Calculations on Cd2SbAt (space group I-42d, No. 122) with r2SCAN+rVV10 yield a distance to the next valence band of 0.00 eV.
With r2SCAN+rVV10, we obtain for C30H24Cl2N8O2 (space group P-1, No. 2) a distance to the next valence band of 0.00 eV.
With r2SCAN meta-GGA, we obtain for Rb2NaAl3F12 (space group R-3m, No. 166) a distance to the next valence band of 0.00 eV.
Calculations on delta-CsPbI3 (space group Pnma) with r2SCAN+rVV10 yield a distance to the next valence band of 0.00 eV.